LAK with a full core hole on r2SCAN geometries predicts that an O atom (neighbours Ga at 1.95 Å (which has 5 O), Zn at 1.98 Å (4 O), Zn at 2.10 Å (5 O), In at 2.37 Å (6 O)) in amorphous InGaZnO4 quenched at 270 K/ps (melt-quench model no. 4, without defects, 1 eV smearing, energy calibration from the experimental ZnO peak position) (remark: not checked against measurements; a learned potential made the glass) has a peak cross-section of the O K-edge absorption (1st of 3 peaks) of 1.13 Mb, a peak cross-section of the O K-edge absorption (2nd of 3 peaks) of 0.85 Mb and a peak cross-section of the O K-edge absorption (3rd of 3 peaks) of 0.59 Mb.
LAK with a full core hole on r2SCAN geometries gives an O atom (neighbours In at 2.05 Å (which has 4 O), In at 2.05 Å (5 O), In at 2.07 Å (5 O)) in a-In–Ga–Zn–O with cation ratio In:Ga:Zn = 10:1:1 (melt-quench model no. 3, without defects, 1 eV smearing, energy calibration from the experimental ZnO peak position) (remark: not checked against measurements; a learned potential made the glass) a peak cross-section of the O K-edge absorption (1st of 3 peaks) of 0.76 Mb, a peak cross-section of the O K-edge absorption (2nd of 3 peaks) of 0.78 Mb and a peak cross-section of the O K-edge absorption (3rd of 3 peaks) of 0.76 Mb.
r2SCAN with half a core hole gives an O atom (neighbours In at 2.08 Å (which has 5 O), In at 2.11 Å (6 O), In at 2.16 Å (5 O)) in a-In–Ga–Zn–O with cation ratio In:Ga:Zn = 3:1:1 (melt-quench model no. 3, without defects, 1 eV smearing, energy calibration from the experimental ZnO peak position) (remark: not checked against measurements; a learned potential made the glass) a peak cross-section of the O K-edge absorption (1st of 3 peaks) of 0.96 Mb, a peak cross-section of the O K-edge absorption (2nd of 3 peaks) of 1.32 Mb and a peak cross-section of the O K-edge absorption (3rd of 3 peaks) of 0.43 Mb.
r2SCAN with a full core hole predicts that an O atom (neighbours In at 2.09 Å (which has 5 O), In at 2.15 Å (6 O), In at 2.24 Å (6 O)) in amorphous In-Ga-Zn oxide (In:Ga:Zn = 2:1:2) (defect-free, quenched sample 3, 1 eV broadening, energy scale calibrated to ZnO's measured peak) (remark: not checked against measurements; a learned potential made the glass) has a peak cross-section of the O K-edge absorption (1st of 2 peaks) of 0.72 Mb and a peak cross-section of the O K-edge absorption (2nd of 2 peaks) of 1.13 Mb.
r2SCAN with half a core hole predicts that an O atom (neighbours Zn at 1.96 Å (which has 4 O), Ga at 1.98 Å (6 O), In at 2.19 Å (5 O), Zn at 2.28 Å (5 O)) in amorphous In-Ga-Zn oxide (In:Ga:Zn = 1:3:2) (defect-free, quenched sample 1, 1 eV broadening, energy scale calibrated to ZnO's measured peak) (remark: not checked against measurements; a learned potential made the glass) has a peak cross-section of the O K-edge absorption (1st of 3 peaks) of 1.28 Mb, a peak cross-section of the O K-edge absorption (2nd of 3 peaks) of 0.95 Mb and a peak cross-section of the O K-edge absorption (3rd of 3 peaks) of 0.89 Mb.
r2SCAN with half a core hole gives an O atom (neighbours Ga at 1.84 Å (which has 4 O), Zn at 1.94 Å (5 O), In at 2.33 Å (5 O), In at 2.36 Å (6 O)) in a-In–Ga–Zn–O with cation ratio In:Ga:Zn = 3:1:2 (melt-quench model no. 2, without defects, 1 eV smearing, energy calibration from the experimental ZnO peak position) (remark: not checked against measurements; a learned potential made the glass) a peak cross-section of the O K-edge absorption (1st of 4 peaks) of 0.80 Mb, a peak cross-section of the O K-edge absorption (2nd of 4 peaks) of 1.00 Mb, a peak cross-section of the O K-edge absorption (3rd of 4 peaks) of 1.19 Mb and a peak cross-section of the O K-edge absorption (4th of 4 peaks) of 0.44 Mb.
r2SCAN with half a core hole gives an O atom (neighbours Zn at 1.87 Å (which has 4 O), Zn at 2.00 Å (4 O), In at 2.23 Å (5 O), In at 2.40 Å (6 O)) in non-crystalline In-Zn oxide of metal composition In:Zn = 1:1 (melt-quench model no. 1, without defects, 1 eV smearing, energy calibration from the experimental ZnO peak position) (remark: not checked against measurements; a learned potential made the glass) a peak cross-section of the O K-edge absorption (1st of 3 peaks) of 0.93 Mb, a peak cross-section of the O K-edge absorption (2nd of 3 peaks) of 1.03 Mb and a peak cross-section of the O K-edge absorption (3rd of 3 peaks) of 0.55 Mb.
r2SCAN with a full core hole gives an O atom (of a hydroxyl; neighbours Ga at 1.95 Å (which has 5 O), Ga at 1.96 Å (5 O); H at 0.975 Å; 0.98 Å from the defect) at interstitial H (charge +1; as a hydroxyl; nearest metals Ga at 2.3 Å, Ga at 2.4 Å, Ga at 2.5 Å, Ga at 2.7 Å and Ga at 3.1 Å) in amorphous Ga2O3 (1 eV broadening, energy scale calibrated to ZnO's measured peak) (remark: not checked against measurements; a learned potential made the glass) a peak cross-section of the O K-edge absorption (1st of 2 peaks) of 1.23 Mb and a peak cross-section of the O K-edge absorption (2nd of 2 peaks) of 1.42 Mb.